Crystal  Theory  Remark  Thermochemical reaction threshold ΔE(0 K) [eV]
electron-induced dipolar dissociation of gaseous ReI₄ into I⁻ and ReI₃⁺  r2SCAN-D4//ωB97X-D3(BJ)  not checked against measurements  6.78